First-principles data

[BSE on r2SCAN] orthorhombic ZnSnN2 (Pna2_1), element: N, site: N2: BSE core-exciton binding energy of the first N K-edge peak = -2.1 eV, N K-edge linear dichroism = 1.83 Mb